First-principles data

r2SCAN meta-GGA gives La5GaSe4 (I4/m) a resistivity at 300 K of a square wire 8 nm wide in r2SCAN, with any correction for spin-orbit coupling of 50.1 μΩ cm, a Drude lifetime of the electrons at 300 K in r2SCAN, with any correction for spin-orbit coupling of 14.4 fs, a phonon-limited resistivity at 77 K by Ziman's formula in r2SCAN, with any correction for spin-orbit coupling of 6.61 μΩ cm, a plasma energy in r2SCAN of 3.04 eV, a rise of the phonon-limited resistivity with temperature at 300 K in r2SCAN, with any correction for spin-orbit coupling of 0.352 % per K and a ratio of the highest to the lowest resistivity by direction in r2SCAN, with any correction for spin-orbit coupling of 1.37.
r2SCAN meta-GGA gives YSc4O (Cmcm) a resistivity at 300 K of a square wire 8 nm wide in r2SCAN, with any correction for spin-orbit coupling of 85.9 μΩ cm, a Drude lifetime of the electrons at 300 K in r2SCAN, with any correction for spin-orbit coupling of 8.5 fs, a phonon-limited resistivity at 77 K by Ziman's formula in r2SCAN, with any correction for spin-orbit coupling of 18.01 μΩ cm, a plasma energy in r2SCAN, with any correction for spin-orbit coupling of 2.25 eV, a rise of the phonon-limited resistivity with temperature at 300 K in r2SCAN, with any correction for spin-orbit coupling of 0.364 % per K and a ratio of the highest to the lowest resistivity by direction of 2.11.